Computed values

compound	system	functional	remark	average O–S ICOHP of added O bonded to 1 S [eV]	ICOBI_avg (O–S) for added O with 1 O–S bonds
monolayer MoS2 with 5.7 O per nm² adsorbed	lateral cell area of 1.40 nm²	r2SCAN+rVV10	a rebuilt layer, which a real surface needn't reach; from a provisional projection	-14.57	1.20